Calculated properties

We ran r²SCAN on Zr on Si's site next to interstitial H in α-quartz SiO2 [P3221] (in its lowest form at each charge) (remark: not checked against measurements) and found that its relaxation volume of the defect with charge -1, electron chemical potential at the VBM is 29.6 Å³, its relaxation volume for q = -1, E_F at the CBM is 14.7 Å³, its slope of defect formation energy vs. (001) biaxial tensile strain, charge state -1, Fermi level at VBM is -111 meV/%, its minimum ∂E_form/∂ε over orientations, uniaxial tension along [100] with lateral relaxation, charge state -1, Fermi level at E_v is -88 meV/% and its formation energy change per unit tensile strain under [100] uniaxial stress, highest value over orientations, q = -1, E_F at the valence band maximum is -6 meV/%.
When Sr on Hf's site next to a vacancy of O in monoclinic HfO2 [P21/c] (in its lowest form at each charge) is calculated with DD-r2SCAN (remark: not checked against measurements), the relaxation volume of the defect with charge -2, electron chemical potential at the VBM is 11.4 Å³, the relaxation volume for q = -2, E_F at the CBM is 8.9 Å³, the slope of defect formation energy vs. (001) biaxial tensile strain, charge state -2, Fermi level at VBM is -260 meV/% and the strain coefficient of the formation energy for uniaxial stress along [100], tension positive, charge state q = -2, E_F = VBM is -136 meV/%.
When a magnesium–oxygen defect pair (Mg_Ga–O_As) in cubic gallium(III) arsenide (charge-state-specific ground-state geometry) is calculated with HSE06, the relaxation volume of the defect with charge -1, electron chemical potential at the VBM is -12.8 Å³, the relaxation volume for q = -1, E_F at the CBM is -31.7 Å³, the minimum dE_f/dε over defect orientations for biaxial tensile strain in the (001) plane, q = -1, E_F at the VBM is 42 meV/%, the maximum dE_f/dε over defect orientations for biaxial tensile strain in the (001) plane, q = -1, E_F at the VBM is 114 meV/%, the minimum ∂E_form/∂ε over orientations, uniaxial tension along [110] with lateral relaxation, charge state -1, Fermi level at E_v is -16 meV/% and the formation energy change per unit tensile strain under [110] uniaxial stress, highest value over orientations, q = -1, E_F at the valence band maximum is 84 meV/%.
We ran HSE06 on a calcium–nitrogen defect pair (Ca_Al–N_O) in alpha-aluminium oxide (charge-state-specific ground-state geometry) (remark: not checked against measurements) and found that its relaxation volume of the defect with charge -1, electron chemical potential at the VBM is 15.0 Å³ and its relaxation volume for q = -1, E_F at the CBM is 6.8 Å³.
We ran DD-r2SCAN on a sulfur–vacancy defect pair (S_Si–V_Si) in diamond cubic elemental silicon (charge-state-specific ground-state geometry) and found that its relaxation volume of the defect with charge +1, electron chemical potential at the VBM is -14.5 Å³, its relaxation volume for q = +1, E_F at the CBM is -17.3 Å³, its minimum dE_f/dε over defect orientations for biaxial tensile strain in the (001) plane, q = +1, E_F at the VBM is 63 meV/%, its maximum dE_f/dε over defect orientations for biaxial tensile strain in the (001) plane, q = +1, E_F at the VBM is 214 meV/%, its minimum ∂E_form/∂ε over orientations, uniaxial tension along [110] with lateral relaxation, charge state +1, Fermi level at E_v is -18 meV/% and its formation energy change per unit tensile strain under [110] uniaxial stress, highest value over orientations, q = +1, E_F at the valence band maximum is 218 meV/%.
When C bound to the Al vacancy in Ru-Al compound Ru₂Al₃ [I4/mmm, No. 139] (minimum-energy Al position, C coordination: 4 Ru + 1 Al) is calculated with r²SCAN (remark: rough, from a coarse k-mesh), the V_rel is -2.6 Å³.
We ran r²SCAN on a substitutional ruthenium impurity at the gallium site in 3C-gallium(III) phosphide (charge-state-specific ground-state geometry) (remark: not checked against measurements) and found that its relaxation volume of the defect with charge +1, electron chemical potential at the VBM is -3.1 Å³, its relaxation volume for q = +1, E_F at the CBM is -6.1 Å³, its slope of defect formation energy vs. (001) biaxial tensile strain, charge state +1, Fermi level at VBM is 19 meV/% and its strain coefficient of the formation energy for uniaxial stress along [110], tension positive, charge state q = +1, E_F = VBM is 9 meV/%.
We ran DD-r2SCAN on a magnesium–zinc defect pair (Mg_Al–Zn_Al) in 2H-aluminium nitride (charge-state-specific ground-state geometry) (remark: not checked against measurements) and found that its relaxation volume ΔV_rel of the 0 charge state is 9.2 Å³, its dE_f/dε for biaxial strain in the (001) plane, tension positive, q = 0 is -232 meV/%, its minimum ∂E_form/∂ε over orientations, uniaxial tension along [100] with lateral relaxation, charge state 0 is -118 meV/% and its dE_f/dε for uniaxial stress ∥ [100] (ε > 0 in tension, q = 0, max. over orientations) is -65 meV/%.